DFT results

Calculations on KNaPb$_2$Br$_6$ (space group No. 146) (+1.6% uniaxial strain along [1-100]) with PBEsol yield a V/N of 35 Å³/atom.